Formula  Symmetry  System  Functional  Remark  Surface energy [J/m^2]
BS (11-20) surface  R3m, no. 160  -  r²SCAN+rVV10  -  1.4
Ac2CaTe6Zr (10-1) surface  P21/c, no. 14  -  r²SCAN+rVV10  -  0.6
La2Ni5P5 (001) surface  I4/mmm, no. 139  no spin  r2SCAN  -  0.7
CdS2 (011) surface  Pbca, no. 61  -  r²SCAN+rVV10  -  0.6
Al6Ca4O14 (011) surface  Fmm2, no. 42  -  r2SCAN  -  1.4
Ga12Al11ReN24  R3  (2-1-13) surface  r2SCAN  may be polar  2.4
AlNaSe4Si (112) surface  I-4, no. 82  -  r2SCAN  -  0.5
delafossite YCuO2  R-3m  (01-12) surface  r2SCAN  -  0.8
Li7NbO6  R3  (0001) surface  r2SCAN  -  0.6
As4BF4O6Rb (331) surface  F-43m, no. 216  -  r2SCAN  perhaps lowered by a distortion  0.0
Nd2Ti2O7  Fd-3m  (331) surface  r2SCAN  -  1.1
BeO32Sr23Zr4 (110) surface  Cm, no. 8  -  r2SCAN  -  0.7
Lu2O6S7Th2Zn6 (010) surface  Amm2, no. 38  -  r2SCAN  -  0.9
ClF5Te (102) surface  P1, no. 1  -  r²SCAN+rVV10  -  0.1
Sc5Zr2Ta3Os10  C2/m  (101) surface  r2SCAN  -  3.0
AgBa3CdF3S3 (010) surface  Pmm2, no. 25  -  r2SCAN  -  0.8